DFT results

When the IrTi(010) surface (Cmcm) (12.2 Å film) is calculated with hybrid DFT (HSE06) (remark: doubtful: it includes the strain energy of another functional's geometry), the surface energy γ is 2.7 J/m2.

We ran DFT (PBEsol) on Fr2ScAgCl6 (Fm-3m) and found that its orientationally averaged effective hole mass (harmonic average) is 0.851 m_e, its Voigt–Reuss–Hill shear modulus is 11.35 GPa, its Hill Young's modulus EH is 30.47 GPa, its C11 is 45.31 GPa, its C12 is 25.59 GPa and its C44 is 12.47 GPa.

We ran DFT (LDA) on the CuMg5(10-10) surface (P-62m) (9.2 Å film) and found that its theoretical electronic band gap is 0.0 eV.

When the calcium metavanadate(010) surface (C2/c) (9.8 Å film) is calculated with DFT (r2SCAN), the conduction band minimum below the vacuum level is 4.6 eV.

When the Ni5Si(10-10) surface (P-62m) (11.0 Å film) is calculated with hybrid DFT (HSE06), the work function φ is 4.4 eV.

When the AuLa3S6(110) surface (P-1) (3.6 Å film) is calculated with hybrid DFT (HSE06), the mean nearest-neighbor separation is 2.593 angstrom, the separation of the film's two opposite outermost atomic planes is 2.432 angstrom and the smallest interatomic separation is 2.385 angstrom.

We ran r2SCAN+D3(BJ) on an ultrathin sheet of Pt2Sn3S10 (C2/m) (2 layers) and found that its cleavage energy is 0.3 J/m2.

When CdAgCsTe2 (I-4m2) is calculated with DFT (r2SCAN), the a-axis length is 4.637 angstrom, the lattice constant c is 16.00 angstrom, the crystallographic density Dx is 5.873 g/cm^3, the mean nearest-neighbor separation is 3.121 angstrom and the smallest interatomic separation is 2.907 angstrom.

When Cu_Mg in MgCa2Ba (P4/mmm) (1 in 8) is calculated with hybrid DFT (HSE06), the average DOS within approximately ±0.4 eV of the Fermi level is 0.990 states/eV per atom.

When Ag3Cu5Ti (Imm2) is calculated with DFT (r2SCAN), the theoretical electronic band gap is 0.0 eV.

We ran DFT (PBEsol) on the Co3Cr(0001) surface (P6_3/mmc) (3.9 Å film) (remark: doubtful) and found that its mean nearest-neighbor separation is 2.320 angstrom, its separation of the film's two opposite outermost atomic planes is 1.903 angstrom and its smallest interatomic separation is 2.320 angstrom.

We ran DFT (r2SCAN) on neutral V_Ba (next to 7 Ba and 1 Sr) in CaSr2Ba8 (P-1) (33-atom cell) and found that its mean outward displacement of first-shell atoms from the defect site is -0.187 angstrom and its max. displacement of host atoms is 0.270 angstrom.

When the (010) surface of Co4Ni (Immm) (7.0 Å film) is calculated with HSE12s (remark: doubtful: the cells may be in different spin or electronic states, so their differences needn't come from the stated change), the magnetic moment per atom is 1.8 μ_B/atom.

We ran DFT (r2SCAN) on CuMg2As2O8 (P-1) and found that its a-axis length is 5.061 angstrom, its b-axis lattice constant is 5.333 angstrom and its lattice constant c is 6.620 angstrom.

We ran hybrid DFT (HSE06) on a neutral Ti-on-Ru antisite in Ti2RuZn (P4/mmm) (32-atom cell, from the pure elements) (remark: doubtful: it includes the strain energy of another functional's geometry) and found that its formation enthalpy is 2.5 eV.

When Pt4La4Sr (I4/m) is calculated with hybrid DFT (HSE06) (remark: doubtful: it includes the strain energy of another functional's geometry), the ΔEf is -1.1 eV atom⁻¹.

We ran AM05 on neutral V_Ta (5-fold site) in Ta3Sc2C4 (C2/m) (27-atom cell, from the pure elements) (remark: doubtful: it includes the strain energy of another functional's geometry) and found that its formation enthalpy is 6.0 eV.

When Cu3Ag2 (R-3m) is calculated with EAM (force field), the V/N is 14 Å3/atom.

We ran MACE-MPA-0 (machine-learned potential) on ZnNi2Co (R-3m) (remark: without LO-TO splitting) and found that its top zone-centre optical mode is 265 cm⁻¹.

We ran DFT (PBEsol) on the GaScO3(10-10) surface (P6_3/mmc) (11.4 Å film) and found that its ionization potential is 4.9 eV.

When Bi_Mg (site 1 of 3) in wadsleyite (magnesium orthosilicate) (Imma) (1 in 8) is calculated with MS-PBEl (remark: doubtful: it includes the strain energy of another functional's geometry), the substitutional energy is 7.9 eV.

When the Ti2As(001) surface (Pnma) (4.1 Å film) is calculated with DFT (r2SCAN), the average DOS within approximately ±0.2 eV of the Fermi level is 1.234 states/eV per atom.

When Mo4TaTi (Cmmm) is calculated with DFT (r2SCAN), the a-axis length is 4.469 angstrom, the b-axis lattice constant is 9.612 angstrom, the lattice constant c is 4.467 angstrom, the crystallographic density Dx is 10.60 g/cm^3, the mean nearest-neighbor separation is 2.715 angstrom and the smallest interatomic separation is 2.681 angstrom.

We ran optB88-vdW on the SnCuCa(10-10) surface (P-62m) (12.7 Å film) and found that its work function φ is 2.5 eV.

Measurements on bulk BiCsS2 (β, CsSbS2 type, P21/c) find a band gap of 1.43 eV. We ran HSE12s on the beta-BiCsS2(001) surface (3.6 Å film) and found that its theoretical electronic band gap is 2.9 eV.

We ran DFT (PBEsol) on SiGeC3 (Cm) and found that its Si2C3–Ge2C3 mixing energy (Cm endmembers as reference) is -1.827 meV/atom.

When neutral Rh_i in AgRh2Se4 (I4_1/amd) (28-atom cell) is calculated with hybrid DFT (HSE06), the average DOS within approximately ±0.4 eV of the Fermi level is 0.257 states/eV per atom.

When Mn substituting for Ni in Ti4Ni2O (Fd-3m) (1 in 8) is calculated with hybrid DFT (HSE06), the average DOS within approximately ±0.4 eV of the Fermi level is 0.371 states/eV per atom, the spin polarisation near the Fermi level is 8.30 %, the net spin magnetic moment per cell is 8.541 μ_B and the maximum atom-resolved spin moment is 3.591 μ_B.

When Rb2MgCl2Br2 (I4/mmm) is calculated with HSEsol, the theoretical electronic band gap is 5.4 eV.

When AgCa5 (C2/m) is calculated with DFT (r2SCAN), the average DOS within approximately ±0.4 eV of the Fermi level is 1.006 states/eV per atom.

When the Sn2Pd2Y(100) surface (P4/nmm) (8.8 Å film) is calculated with DFT (PBEsol), the surface energy γ is 1.0 J/m2.

When the AuPtCa2(010) surface (Amm2) (5.8 Å film) is calculated with CHGNet 0.3.0 (machine-learned potential), the surface energy γ is 0.6 J/m2.